Simulation summary

PBEsol on r2SCAN geometries gives Ru_{i} in TiB2 (P6/mmm, hexagonal) (remark: not checked against measurements; may not be converged with the cell's size) a solution energy of Ru relative to bulk Ru of 10.91 eV. ωB97M-V/SMD//B3LYP-D4 with no outer waters predicts that [MoF2(OH)3(H2O)]- (solvent: water) (distorted octahedral, triplet) has a q_IAO(Mo) of 1.74 e, a mean IAO partial charge on the F ligands of -0.70 e, a net charge on the water ligand from IAO population analysis of 0.12 e, an average IAO charge per hydroxide ligand of -0.49 e, an intrinsic atomic orbital (IAO) charge of the most positive hydrogen of 0.428 e and a spin population on Mo of 1.85. PBE0-D3(BJ) predicts that the gas-phase reaction TiCl4 + SiH4 → TiHCl3 + SiH3Cl has an absolute wavenumber of the transition state's imaginary normal mode of 224 1/cm, a Si···H separation in the TS structure for the bond undergoing scission of 1.673 angstrom, a Ti···Cl separation in the TS structure for the bond undergoing scission of 2.387 angstrom, a Ti-H distance of the forming bond at the TS of 1.790 angstrom and a Cl-Si distance of the forming bond at the TS of 2.338 angstrom. ωB97M-V/SMD//B3LYP-D4 gives the aqueous oxidation of the Si-H bond of Si(SiH3)3-H (a cluster model of silicon) by peracetic acid with HF (3 extra explicit H2O, preassociated etchant at 1 mol/L, concerted oxidation) (remark: this method missed its lab check; B3LYP-D4 and ωB97M-V disagree, so the saddle may be misplaced; probably too high, as this functional overestimates saddles with a long O-O bond) a Gibbs free energy barrier at 25 °C (largest rise from the reactants or any preceding minimum) of 140.5 kJ mol⁻¹ and a per-bond log10 TST rate (rate in s⁻¹) for 1 M preassociated etchant at T = 25 °C of -11.8. r2SCAN+rVV10 on rev-vdW-DF2 geometries predicts that an ordered monolayer of the alkyne C20H38 (Si-H* + R-C≡CH → Si-CH=CHR*, R = octadecyl) on Si(111), with one H on each top Si atom (5.21 molecules per nm², 2 per cell) (remark: not checked against measurements) has a monolayer formation energy per molecule from the uncoated substrate and the vapor (negative values favorable) of -2.95 eV. B2GP-PLYP-D3(BJ)//ωB97X-D3(BJ) gives the electron-induced dipolar dissociation of gaseous SiClBr2 into Br⁻ and SiClBr⁺ (remark: not checked against measurements) a reaction threshold energy from thermochemistry at 0 K of 8.26 eV. a collision-limit estimate on r2SCAN-D4//PBE0-D3(BJ) predicts that the gas-phase reaction BiMe2(NEtMe) → BiMe2 + NEtMe (remark: not checked against measurements) has a log10 of an upper bound on the high-pressure rate constant in s⁻¹ at 200 °C of 2.4, a log10 of an upper bound on the high-pressure rate constant in s⁻¹ at 300 °C of 5.4 and a log10 of an upper bound on the high-pressure rate constant in s⁻¹ at 400 °C of 7.5. r2SCAN-D4//ωB97X-D3(BJ) gives the reaction SiHBrI(g) → SiBrI(g) + H(g) (remark: not checked against measurements) a ΔE_diss(0 K) of 2.25 eV. optB88-vdW//rev-vdW-DF2 predicts that RuO3* → RuO2* + O* on the Al-terminated RuAl(100) surface (remark: this method puts whole depositions too far uphill) has a Δ_rE for separately adsorbed species of -0.94 eV. rev-vdW-DF2 gives the dissociation of adsorbed AlH(CH3)2 into adsorbed AlH(CH3) and CH3 on the Al-terminated Al3Ti(110) surface (remark: this method missed its lab check; no saddle was found on the path; the top lies below the separated reactants or products) an energy of the highest point on the proposed path relative to the adsorbed reactant of 0.00 eV and a barrier along the proposed path, relative to the gas-phase reactant of -1.48 eV. r2SCAN gives wurtzite-structure Zn0.67Mg0.33O with 4.17% cation-site occupancy by yttrium and 2.08% charge-compensating metal-site vacancies (zero external stress, single Zn29Mg16Y2O48 SQS cell, concerted ferroelectric switching via layered hexagonal geometry) a half of the polarisation reversal 2P_s along the c-axis of 72.5 μC/cm². CCSD(T)//ωB97X-D3(BJ) predicts that e + ZrCl2Br → Br + ZrCl2+ + 2e (dissociative ionization, gas phase) (remark: not checked against measurements) has a reaction threshold energy from thermochemistry at 0 K of 11.86 eV.